Calculated properties

amorphous Ga-Zn oxide (Ga:Zn = 1:2), Zn atom (bonded to 5 O; to 4 O without the defect; 2.44 Å from the defect) at interstitial H (charge -1; as a hydroxyl; nearest metals Zn at 2.2 Å, Zn at 2.4 Å, Zn at 2.5 Å, Zn at 2.6 Å and Zn at 2.7 Å); r2SCAN meta-GGA (remark: not checked against measurements; a learned potential made the glass; metals trap two of the electrons, and in HSE06 such forms are almost never as stable as charge +1; includes a lasting rearrangement of the glass; without the cell's charged background, about 0.2 eV higher per unit of positive charge; with the core hole its sign may differ); initial-state Zn 1s binding-energy shift (relative to its element's mean in the defect-free film): -0.27 eV; initial-state Zn 1s binding-energy shift (relative to the same atom without the defect): -0.12 eV
amorphous 1:1:4 indium-gallium-zinc oxide, Zn atom (with a share of the trapped electrons; neighbours O at 1.96 and 1.97 Å; nearest metal Zn at 2.42 Å; 1.66 Å from the defect) at an O vacancy with one H 4.2 Å away (charge -1; as H on metal; the missing O was bonded to 4 Zn; the metals nearest to the vacant site are Zn at 1.5 Å, Zn at 1.7 Å, In at 2.1 Å, Zn at 2.7 Å and Zn at 3.3 Å); r2SCAN meta-GGA (remark: not checked against measurements; a learned potential made the glass; it may ionize in a larger cell; metals trap two of the electrons, and in HSE06 such forms are almost never as stable as charge +1; without the cell's charged background, about 0.2 eV higher per unit of positive charge; with the core hole its sign may differ); initial-state Zn 1s binding-energy shift (relative to its element's mean in the defect-free film): 0.56 eV; initial-state Zn 1s binding-energy shift (relative to the same atom without the defect): 0.57 eV
amorphous indium zinc oxide with an atomic In:Zn ratio of 1:5, Zn atom (bonded to 4 O; to 5 O without the defect; 2.31 Å from the defect) at an O vacancy (charge 0; the missing O was bonded to 2 In and 2 Zn; nearest metals Zn at 1.7 Å, In at 1.9 Å, In at 2.3 Å, Zn at 2.3 Å and Zn at 2.9 Å); r2SCAN meta-GGA (remark: not checked against measurements; a learned potential made the glass; it may ionize in a larger cell; with the core hole its sign may differ); initial-state Zn 1s binding-energy shift (relative to its element's mean in the defect-free film): 0.06 eV; initial-state Zn 1s binding-energy shift (relative to the same atom without the defect): 0.49 eV
amorphous gallium zinc oxide with an atomic Ga:Zn ratio of 1:1, Zn atom (bonded to 4 O; 3.98 Å from the defect) at an O vacancy holding one H (charge +1; as H on metal; the missing O was bonded to 1 Ga and 3 Zn; nearest metals Zn at 1.9 Å, Zn at 1.9 Å, Ga at 2.0 Å, Zn at 2.4 Å and Zn at 3.7 Å); r2SCAN meta-GGA (remark: not checked against measurements; a learned potential made the glass; without the cell's charged background, about 0.2 eV higher per unit of positive charge; with the core hole its sign may differ); initial-state Zn 1s binding-energy shift (relative to its element's mean in the defect-free film): 0.29 eV; initial-state Zn 1s binding-energy shift (relative to the same atom without the defect): 0.28 eV